Q: What does DFT (LDA) give for a 5-layer stack of WS2 in AbA CaC AcA CaC AcA stacking (sites lettered from the bottom, anions in capitals) (remark: not checked against measurements; the LDA lacks long-range dispersion)?
A: The interlayer binding energy per interface is 12.52 meV/Å^2.

Task: estimate the DFT (r2SCAN) result for a vacancy of Si next to interstitial H in zinc-blende SiGe (space group F-43m) (an ordered alloy, charge -1, C3v symmetry, atom: the defect's H, with 1 Ge as neighbours) (remark: the ground state's spin is unsure; another spin is lower in r2SCAN).
Answer: highest local vibrational mode (LVM) frequency with only this atom allowed to move 2028 1/cm, Einstein wavenumber along the intermediate principal axis (all other atoms fixed) 527 1/cm and Einstein wavenumber along the softest principal axis (all other atoms fixed) 510 1/cm

Q: What does hybrid DFT (HSE06) give for Cl on O's site next to a vacancy of Al in alpha-Al2O3 (space group R-3c) (charge -1, spin 1/2, about C1 symmetry, nucleus: Al with 6 O at 1.82 to 2.00 Å, 1.88 Å from the atom with the most spin) (remark: the isotropic part lacks core polarization)?
A: The isotropic component of the aluminum-27 hyperfine interaction is -18.6 MHz and the b(²⁷Al) = (A<sub>∥</sub> − A<sub>iso</sub>)/2 is 1.36 MHz.

Task: estimate the binary-encounter-Bethe (BEB) theory on Hartree-Fock orbitals with an ωB97M-V threshold result for gaseous As(OMe)3 (name: trimethoxyarsine) (remark: not checked against measurements).
Answer: ionization rate constant K<sub>iz</sub> for Maxwellian electrons at T<sub>e</sub> = 2 eV 2.3e-16 m³/s, ionization rate constant K<sub>iz</sub> for Maxwellian electrons at T<sub>e</sub> = 3 eV 2.1e-15 m³/s, ionization rate constant K<sub>iz</sub> for Maxwellian electrons at T<sub>e</sub> = 5 eV 1.5e-14 m³/s and ionization rate constant K<sub>iz</sub> for Maxwellian electrons at T<sub>e</sub> = 10 eV 9.2e-14 m³/s

Task: estimate the r2SCAN+rVV10 result for one H2O molecule in a-SiBCN (8 at.% H, Si<sub>28</sub>B<sub>24</sub>N<sub>54</sub>C<sub>8</sub>H<sub>10</sub> supercell) (at rest in the deepest energy well of a single cell, centered 1.89 Å from the closest atom of the undisturbed matrix, with a closest contact of 1.59 Å between O and B) (remark: the glass is a bond-switching model; for the intact gas, which may also react with the glass).
Answer: net AIM charge on the molecule -0.07 e, maximum bond length in the molecule 1.010 Å, maximum displacement d<sub>max</sub> of any glass atom 0.58 Å and ΔE<sub>strain</sub> of the amorphous host 1.12 eV

Task: estimate the ωB97X-D3(BJ) result for gaseous Sb(SH)2 (name: bis(sulfanyl)antimony).
Answer: distance from central Sb to ligand S 2.391 Å and ∠S–Sb–S 91 degrees

Q: What does PBE0-D3(BJ)//ωB97X-D3(BJ) give for the gas-phase dissociation Mo(CO)3(CNMe) → Mo(CO)3 + CNMe (CNMe: methyl isocyanide) (remark: not checked against measurements)?
A: The bond dissociation energy (BDE) at 0 K is 1.86 eV.

Q: What does CCSD(T)//ωB97X-D3(BJ) give for e + Y(SH)<sub>2</sub> → SH + Y(SH)+ + 2e (dissociative ionization, gas phase) (remark: not checked against measurements)?
A: The 0 K thermochemical threshold energy is 9.97 eV.

Q: What does rev-vdW-DF2 give for the band of the bend of OH bonded to Si (the highest in wavenumber of 3 such; one mode per cell) at the reacting site before the step Hf-O-H* + ZrCl4 → Hf-O-ZrCl3* + HCl (earlier: HfCl4 binds at O-H and loses Cl as HCl, then H2O replaces the grafted group's Cl with OH, releasing HCl (three times)) on α-cristobalite SiO<sub>2</sub>(101) surface with 4.9 single silanol groups per nm² (1.6 nm² per periodic cell) (remark: not checked against measurements)?
A: The I<sub>IR</sub> per cell (E ⊥ surface) is 32 km/mol.

Q: What does rev-vdW-DF2 give for CCHCHC(C)CHC* → CCHCHCC* + CHC* on Rh(211) (remark: not checked against measurements)?
A: The reaction energy at infinite separation of the adsorbed species is -0.45 eV.

Task: estimate the HSE06 on r2SCAN geometries result for an O atom (bonded to 3 Ga; 3.53 Å from the defect) at interstitial H (charge -1; as a hydroxyl; nearest metals Zn at 2.4 Å, Ga at 2.5 Å, In at 2.6 Å, In at 2.7 Å and Zn at 3.0 Å) in a-InGaZnO<sub>4</sub> (cooling rate 3 K/ps) (remark: such values missed their lab check; a learned potential made the glass; it may ionize in a larger cell; metals trap two of the electrons, and in HSE06 such forms are almost never as stable as charge +1; includes a lasting rearrangement of the glass).
Answer: NQCC C_Q for ¹⁷O 4.60 MHz

Q: What does r2SCAN+rVV10 give for polar Pca2₁ ZrO<sub>2</sub> containing Ga on 12.5% of cation sites together with compensating O-site vacancies on 3.12% of O sites (fully relaxed Zr<sub>28</sub>Ga<sub>4</sub>O<sub>62</sub> supercell, one special quasi-random structure) (remark: the polar phase is strongly distorted)?
A: The effective coordination of Ga atoms is 5.1, the d<sub>mean</sub>(Ga), bond length is 1.956 Å, the effective coordination of Zr atoms is 6.3, the d<sub>mean</sub>(Zr), bond length is 2.129 Å, the effective coordination of O atoms is 3.2 and the d<sub>mean</sub>(O), bond length is 2.105 Å.